Formula & Symmetry & Case & Theory & Result \\
\hline
C6Cl4O2 & P21/c & -1.5% (001) biaxial strain & r2SCAN+rVV10 & m_h* (harmonic average over directions) 2.244 m₀ \\
Sb4SeSTe4 & Pm & - & r2SCAN+D3(BJ) & ΔE_f -0.16 eV/atom \\
Ti2GaC MAX phase & - & - & PBEsol+DMFT & largest persistent d-electron local moment in the paramagnet 0.063 μB; highest instantaneous on-site magnetic moment of the d electrons 1.548 μB; quasiparticle mass enhancement factor m*/m_b 1.105 \\
SnCd2ZnSe4 & P1 & - & DFT-PBEsol & ΔE_f -0.46 eV/atom \\
NbWCo3 & Cc & - & DFT-PBEsol & ΔE_f -0.07 eV/atom \\
Cu3Ga3SiSe8 & P-4 & - & LC-ωPBE & computed E_gap 6.89 eV \\
AgNCO & Pm & - & evGW0@r2SCAN & absorption edge at α = 10 μm⁻¹ 4.055 eV; reflectivity at 589 nm 14.02 %; refractive index at a wavelength of 589 nm 2.197; imaginary part of the refractive index at 589 nm 0.000; refractive index at a wavelength of 193 nm 2.255; imaginary part of the refractive index at 193 nm 1.210 \\
germanium monosulfide & Imma & under 3 GPa & PBEsol+D3(BJ)+SOC & density of states within about 0.2 eV of the Fermi energy 0.044 states/eV per atom \\